DFT results

GGA-PBEsol run on triclinic CaGe2O5, -2.25% biaxial strain parallel to (001) finished: energy relative to the unstrained structure = 9.729 meV per atom, mean biaxial stress (tension positive) = -6.175 GPa